Simulation summary

Task: estimate the QSGW with the vertex result for GaHg2CuTe4 in Pmn21.
Answer: quasiparticle band gap from QSGW including vertex corrections 0.78 eV and E_g^dir (QSGW + vertex) 0.78 eV

Q: What does QSGW with the vertex give for strontium orthoarsenate in R-3m?
A: The quasiparticle band gap from QSGW including vertex corrections is 8.15 eV and the E_g^dir (QSGW + vertex) is 8.18 eV.

Q: What does QSGW with the vertex give for InCd2AgSe4 in I-42m?
A: The quasiparticle band gap from QSGW including vertex corrections is 1.58 eV and the E_g^dir (QSGW + vertex) is 1.58 eV.

Q: What does QSGW with the vertex give for InGa7Sb8 in F-43m?
A: The quasiparticle band gap from QSGW including vertex corrections is 0.70 eV.